DFT results

Task: estimate the DFT (PBEsol) result for niobium phosphide (NbP) (I4₁md).
Answer: V/N 15.5 Å³ per atom

Q: What does HSE06 hybrid DFT give for Li₆OTe₂ (P3̄m1)?
A: The computed E_g^dir is 2.375 eV and the hole effective mass (harmonic mean over directions) is 0.449 m_0.